{"formula": "InGaZnO4 quenched into the amorphous state at 3 K ps⁻¹", "case": "O atom (bonded to 1 In, 1 Ga and 1 Zn; 3.75 Å from the defect) at an O vacancy (charge +2; the missing O was bonded to 2 In, 1 Ga and 1 Zn; nearest metals In at 2.3 Å, Zn at 2.4 Å, In at 2.4 Å, Ga at 2.7 Å and Zn at 3.2 Å)", "xc": "r²SCAN", "remark": "such values missed their lab check; a learned potential made the glass; the sign means little, as η is near 1", "¹⁷O quadrupole coupling constant (C_Q) [MHz]": 2.90, "asymmetry parameter of the nuclear quadrupole interaction": 0.96}